Within PBE0, hafnium titanium oxide (HfTi3O8) (Immm, #71) (remark: doubtful: it includes the strain energy of another functional's geometry) is found to have an E − E(Cmmm ordering) of 1.967 meV atom⁻¹. Within PBE+D3, sodium rubidium fluoride (Na3RbF4) (Imma, #74) (Imma atomic arrangement with 50% mixed pairs) is found to have an E − E(Cmmm ordering) of 67.66 meV atom⁻¹. B2 MoTa was studied in EAM (force field), where its E − E(Cmmm ordering) equals 21.48 meV atom⁻¹. Within PET-OMAD-S (machine-learned potential), hafnium zirconium titanium nitride (HfZr2TiN4) (Imma, #74) (Imma atomic arrangement with 46% mixed pairs) is found to have an E − E(Cmmm ordering) of -17.13 meV atom⁻¹. Within AM05, yttrium scandium indium nitride (YScIn2N4) (P2/m, #10) (remark: doubtful: it includes the strain energy of another functional's geometry) is found to have an E − E(Cmmm ordering) of -23.28 meV atom⁻¹. Within WC, the Nb-Mo compound NbMo (I4_1/amd, #141) (remark: doubtful: it includes the strain energy of another functional's geometry) is found to have an E − E(Cmmm ordering) of 0.887 meV atom⁻¹. TiNb (R-3m) was studied in PET-MAD-S 1.6 (machine-learned potential), where its E − E(Cmmm ordering) equals 11.51 meV atom⁻¹. Ge3SiO8 (Immm, #71) was studied in PBE, where its E − E(Cmmm ordering) equals 3.997 meV atom⁻¹. Within r²SCAN, SnGeO4 (Imm2, #44) is found to have an E − E(Cmmm ordering) of -0.961 meV atom⁻¹. Within MACE-MPA-0 (machine-learned potential), the Ta-W compound TaW (I4_1/amd, #141) is found to have an E − E(Cmmm ordering) of -4.404 meV atom⁻¹. Within PBE, niobium hafnium oxide (Nb3HfO8) (Immm, #71) (remark: doubtful: it includes the strain energy of another functional's geometry) is found to have an E − E(Cmmm ordering) of -41.46 meV atom⁻¹. Within PET-OMat-S (machine-learned potential), titanium vanadium oxide (TiV3O8) (Imm2, #44) is found to have an E − E(Cmmm ordering) of -0.987 meV atom⁻¹. Within LDA, TeSe3 (P4/mmm) (remark: doubtful: it includes the strain energy of another functional's geometry) is found to have an E − E(Cmmm ordering) of 41.90 meV atom⁻¹. lanthanum scandium nitride (LaSc3N4) (Pm-3m, #221) (Imma atomic arrangement with 50% mixed pairs) was studied in HSE06+D3(BJ) (remark: doubtful: it includes the strain energy of another functional's geometry), where its E − E(Cmmm ordering) equals 132.5 meV atom⁻¹. Mg4S2SeTe (Imma, #74) (Imma atomic arrangement with 46% mixed pairs) was studied in PBE, where its E − E(Cmmm ordering) equals -24.09 meV atom⁻¹. Within MACE-MPA-0 (machine-learned potential), GeSi3O8 (Immm, #71) is found to have an E − E(Cmmm ordering) of 3.914 meV atom⁻¹. Within HSEsol, W2TeO9 (Imma, #74) (Imma atomic arrangement with 67% mixed pairs) (remark: doubtful: it includes the strain energy of another functional's geometry) is found to have an E − E(Cmmm ordering) of -15.37 meV atom⁻¹. the V-W compound VW (R-3m, #166) was studied in PBE (remark: doubtful: it includes the strain energy of another functional's geometry), where its E − E(Cmmm ordering) equals 0.588 meV atom⁻¹. yttrium indium nitride (YInN2) (Pmmn, #59) was studied in PET-OMAD-S (machine-learned potential), where its E − E(Cmmm ordering) equals -20.34 meV atom⁻¹. rhenium molybdenum oxide (ReMoO6) (P6/mmm, #191) was studied in WC (remark: doubtful: it includes the strain energy of another functional's geometry), where its E − E(Cmmm ordering) equals 9.494 meV atom⁻¹. magnesium zinc oxide (MgZnO2) (C2/m, #12) was studied in rigid-ion Morse (force field), where its E − E(Cmmm ordering) equals 0.719 meV atom⁻¹. WMo (I41/amd) was studied in EAM (force field), where its E − E(Cmmm ordering) equals 0.018 meV atom⁻¹. Within MACE-MPA-0 (machine-learned potential), SnGe2SiO8 (Cmm2, #35) is found to have an E − E(Cmmm ordering) of 9.035 meV atom⁻¹.